When the (010) surface of Hf3NbCN2 (Imm2) (6.8 Å film) is calculated with HSE06 hybrid DFT, the work function is 2.90 eV.
When a manganese-for-zirconium substitution (Mn_{Zr}) (next to 4 Mo and 9 Zr) in Zr5Mo intermetallic (P4/mmm) (1-in-20 replacement) is calculated with r2SCAN+rVV10, the density of states within about 0.4 eV of the Fermi level is 1.249 states/eV per atom, the spin polarisation near the Fermi level is 1.18 %, the net spin moment of the cell is 1.418 μB and the largest spin moment on one atom is 3.709 μB.
When In2GeSiO7 (Cm) is calculated with HSE06 hybrid DFT, the calculated widest gap near the Fermi level is 4.289 eV and the calculated gap between filled and empty levels is 4.289 eV.
We ran r2SCAN meta-GGA on Au4InSb3O8 (R-3m) (remark: doubtful: the cell and its end members may not have kept one structure) and found that its energy of mixing from AuInO2 and AuSbO2 in the R-3m structure is -12.32 meV/atom.
When the (001) facet of Ca2NbN3 (calcium niobium nitride) (C2/c) (film 10.5 angstroms in thickness) is calculated with HSE06 hybrid DFT, the ionization potential is 4.11 eV.
We ran HSE06 hybrid DFT on a (100) thin film of strontium dioxide (~10 Å thick) and found that its ionization potential is 5.11 eV.
When the (110) surface of HfZr2Cu (P4/mmm) (4.4 Å film) is calculated with optB88-vdW, the density of states within about 0.2 eV of the Fermi level is 1.102 states/eV per atom.
When a neutral native vanadium interstitial in Ta2VO6 (tantalum vanadium oxide) (P-31m) (supercell size: 27 atoms) is calculated with HSE06 hybrid DFT, the calculated widest gap near the Fermi level is 0.771 eV, the calculated gap between filled and empty levels is 0.771 eV, the net spin moment of the cell is 10 μB and the largest spin moment on one atom is 2.542 μB.
We ran DFT (PBEsol) on a (010) thin film of Au6Ag5Sn intermetallic (thickness ≈ 9 Å, indexed as {11-20} in the underlying hexagonal cell, Li substituted for the outermost Ag) and found that its mean distance to the nearest neighbour is 2.776 Å, its height between the outermost atoms is 7.499 Å and its distance from a replaced site to the nearest atom of the rest of the film is 2.812 Å.
We ran EAM (force field) on Ti6Mo2Al3Co intermetallic (Cmmm) and found that its shear modulus (Hill average) is 30.33 GPa, its Young's modulus (Hill average) is 82.65 GPa, its highest zone-centre vibration of the computed cell is 285.6 cm⁻¹, its energy of mixing from Ti3MoAl2 and Ti3MoCo2 in the Cmmm structure is 1.219 meV/atom, its Poisson's ratio (Hill average) is 0.363 and its longitudinal speed of sound in a polycrystal is 5.268 km/s.
When HfTiV2O8 (hafnium titanium vanadium oxide) (Cmmm) is calculated with r2SCAN meta-GGA, the volume is 10.6 Å³ per atom.
When the (001) facet of Ta11Ru intermetallic (Immm) (film 6.9 angstroms in thickness) is calculated with SevenNet-0 (machine-learned potential), the surface energy is 2.52 J/m².
When a sheet of MgGa2Te4 (R-3m) (1 layer) is calculated with HSE06+D3, the calculated band gap is 0.90 eV.
We ran PET-MAD-S 1.6 (machine-learned potential) on the (101) facet of PtAuSn4 intermetallic (P4/mmm) (film 7.6 angstroms in thickness) and found that its surface energy is 0.54 J/m².
We ran r2SCAN meta-GGA on the (010) surface of Sc3Ag2Ga4 (C2/m) (8.8 Å film) and found that its mean distance to the nearest neighbour is 2.679 Å, its distance between the film's outermost nuclei is 6.887 Å and its shortest distance between two atoms is 2.505 Å.
When a lithium-for-copper substitution (Li_{Cu}) in Cu3Au-type PdCu3 (1-in-24 replacement) is calculated with DFT (PBEsol), the substitution energy is -0.43 eV.
When an aluminum-for-tantalum substitution (Al_{Ta}) in gamma′-TaCo3 (1-in-8 replacement) is calculated with mBEEF (remark: doubtful: it includes the strain energy of another functional's geometry), the substitution energy is 0.08 eV.
When a neutral Cd vacancy (site 2 of 7) in Cd7Se2Te5 (R3m) (42-atom cell) is calculated with r2SCAN meta-GGA, the mean outward shift of the defect site's first shell of neighbours is -0.260 Å and the largest shift of a host atom is 0.293 Å.
We ran HSE06 hybrid DFT on Ba4LiCu2AgAs4 (Cm) and found that its formation energy is -0.89 eV per atom.
When In2Al5GaP6Sb2 (Cm) is calculated with DFT (PBEsol), the energy of mixing from InGa3P3Sb and InAl3P3Sb in the P3m1 structure is 5.258 meV/atom.
When InGa3Al2N6 (indium gallium aluminum nitride) (P2) is calculated with HSE06 hybrid DFT, the calculated widest gap near the Fermi level is 3.039 eV and the calculated gap between filled and empty levels is 3.039 eV.
When the (11-20) facet of Y2Cu6Al intermetallic (P-3m1) (film 10.7 angstroms in thickness) is calculated with BLYP, the work function is 3.46 eV.
We ran SG4 on Ga substituting for Ti in Ti3Sn (Pm-3m) (1 in 24) and found that its density of states within about 0.4 eV of the Fermi level is 1.409 states/eV per atom.
When a tantalum-for-silver substitution (Ta_{Ag}) in chalcopyrite silver indium disulfide (1-in-10 replacement) is calculated with r2SCAN meta-GGA, the substitution energy is 2.32 eV.
When a 2D sheet of NbVS5 (niobium vanadium sulfide) (P21/m) (1 ML) is calculated with DFT-LDA (remark: doubtful: it includes the strain energy of another functional's geometry), the formation energy is -1.06 eV per atom.
We ran MACE-MPA-0 (machine-learned potential) on Zn7S3Te2Se2 (Imm2) and found that its transverse speed of sound in a polycrystal is 2.254 km/s and its elastic Debye temperature is 260.7 K.
When Ba2HgO2Br2 (C2/m) is calculated with HISS+SOC, the calculated smallest direct gap is 5.653 eV.
We ran r2SCAN meta-GGA on AuIn intermetallic (P21/m) and found that its density of states within about 0.4 eV of the Fermi level is 0.269 states/eV per atom.
We ran r2SCAN meta-GGA on Ge3Si (P21/m) and found that its lattice constant a is 6.527 Å, its lattice constant b is 3.949 Å and its lattice constant c is 6.841 Å.
We ran r2SCAN+SOC on a lead-for-vanadium substitution (Pb_{V}) in spinel Mg2VO4 (1-in-4 replacement) and found that its density of states within about 0.4 eV of the Fermi level is 0.230 states/eV per atom, its net spin moment of the cell is 2.558 μB, its largest spin moment on one atom is 0.941 μB and its largest orbital moment on one atom, in size is 0.025 μB.
When a neutral missing indium atom (V_{In}) (next to 3 As and 1 Sb) in In3GaAs3Sb (Pmm2) (supercell size: 32 atoms) is calculated with HSE06 hybrid DFT, the calculated widest gap near the Fermi level is 0.229 eV and the calculated gap between filled and empty levels is 0.000 eV.
We ran DFT-LDA on the (101) facet of Zr4CuAs (zirconium copper arsenide) (P4/mcc) (film 6.2 angstroms in thickness) and found that its density of states within about 0.2 eV of the Fermi level is 1.296 states/eV per atom.